Calculated properties

[PBEsol on r²SCAN geometries] an extra Zn atom in amorphous Ti37Al27C36, relaxed from the largest voids, mean over sites (remark: the same calculation in r2SCAN missed its lab check; a learned potential made the glass; a lower path may be missing; the glass settled further at some sites; some hops end in hardly any well; single hops understate the barrier to diffusion): single-hop diffusion barrier, easiest hop = 0.98 eV, solution energy at the easiest hop's saddle against bulk Zn = 1.26 eV
[RPBE on r²SCAN geometries] Zn atom dissolved interstitially in amorphous Ta4N5, relaxed from the largest voids, mean over sites (remark: the same calculation in r2SCAN missed its lab check; a learned potential made the glass; the glass settled further at some sites; single hops understate the barrier to diffusion): single-hop diffusion barrier, easiest hop = 0.98 eV, solution energy at the easiest hop's saddle against bulk Zn = 2.28 eV
[r²SCAN] Mo atom dissolved interstitially in amorphous NbN, relaxed from the largest voids, mean over sites (remark: this method missed its lab check; a learned potential made the glass; the glass settled further at some sites; other atoms move most in some hops; single hops understate the barrier to diffusion): single-hop diffusion barrier, easiest hop = 1.74 eV, solution energy at the easiest hop's saddle against bulk Mo = 2.62 eV
[r²SCAN] Y atom dissolved interstitially in amorphous Ta36Si14N50, relaxed from the largest voids, mean over sites (remark: this method missed its lab check; a learned potential made the glass; the glass settled further at some sites; other atoms move most in some hops; single hops understate the barrier to diffusion): single-hop diffusion barrier, easiest hop = 2.66 eV, solution energy at the easiest hop's saddle against bulk Y = 0.58 eV
[r²SCAN] Ag atom dissolved interstitially in amorphous Ta50C25N25, relaxed from the largest voids, mean over sites (remark: this method missed its lab check; a learned potential made the glass; the glass settled further at some sites; single hops understate the barrier to diffusion): single-hop diffusion barrier, easiest hop = 1.85 eV, solution energy at the easiest hop's saddle against bulk Ag = 3.83 eV
[PBEsol on r²SCAN geometries] Rh atom dissolved interstitially in amorphous TiB2, relaxed from the largest voids, mean over sites (remark: the same calculation in r2SCAN missed its lab check; a learned potential made the glass; the glass settled further at some sites; single hops understate the barrier to diffusion): single-hop diffusion barrier, easiest hop = 2.07 eV, solution energy at the easiest hop's saddle against bulk Rh = 0.84 eV
[PBEsol on r²SCAN geometries] an extra In atom in amorphous Ru50Ta50, relaxed from the largest voids, mean over sites (remark: the same calculation in r2SCAN missed its lab check; a learned potential made the glass; some hops don't start from their lowest state; single hops understate the barrier to diffusion): single-hop diffusion barrier, easiest hop = 1.66 eV
[r²SCAN] Rh atom dissolved interstitially in amorphous W39Si23N38, relaxed from the largest voids, mean over sites (remark: this method missed its lab check; a learned potential made the glass; the glass settled further at some sites; single hops understate the barrier to diffusion): single-hop diffusion barrier, easiest hop = 1.52 eV, solution energy at the easiest hop's saddle against bulk Rh = 1.28 eV